## KBaSrO6I (R3)
r2SCAN results
volume per atom: 18.2 Å³/atom

## PdNiGe (P4/nmm), ε_biax = +1.5% in the (110) plane
r2SCAN results
lowest zone-center optical phonon frequency (negative if imaginary): 91.12 1/cm

## Pb3S2Se (Immm)
r2SCAN results
remark: without LO-TO splitting
highest optical phonon frequency at Γ: 202 1/cm

## SrCr2C2 (I4/mmm), ε_biax = -0.5% in the (001) plane
HSE06 results
volume per atom: 14.7 Å³/atom

## ZnPtO3 (R3c)
PBEsol results
single-crystal elastic constant C33: 225.4 GPa
single-crystal elastic constant C44: 103.1 GPa
highest zone-center phonon frequency of the computed cell: 619.9 1/cm
Poisson's ratio (Hill): 0.332
speed of sound (longitudinal, polycrystalline): 5.727 km s⁻¹
polycrystalline transverse sound velocity: 2.870 km s⁻¹

## Ca2AuO2Br (R-3m), ε_biax = -3% in the (0001) plane
AM05 results
E_strain: 14.46 meV atom⁻¹
⟨σ∥⟩ (tension positive): -3.927 GPa

## Sc2HfCu2 (P-3m1)
PET-MAD-S 1.6 (machine-learned potential) results
lowest zone-center optical phonon frequency (negative if imaginary): 109.0 1/cm

## RaB2H6 (R3m)
PBEsol results
static dielectric constant κ: 8.3

## TiAuAg2 (I4/mmm)
HISS results
remark: doubtful: it relaxed to a cell whose proportions differ from the given one's by over 8%
electronic DOS in a window of about ±0.2 eV centered on the Fermi energy: 0.353 states/eV per atom
spin polarisation of the electronic states near the Fermi level: 1.36 %
highest spin moment of any atom: 1.611 μ_B

## Sc2AlGa (P4/mmm)
PET-OMAD-S (machine-learned potential) results
volume per atom: 18.4 Å³/atom

## Mo2IrZn (P4/mmm)
SevenNet-0 (machine-learned potential) results
enthalpy of formation: -0.16 eV atom⁻¹

## TlGeGaF6 (P3)
r2SCAN results
remark: doubtful
hole conductivity effective mass (directional harmonic mean): 3.446 m_0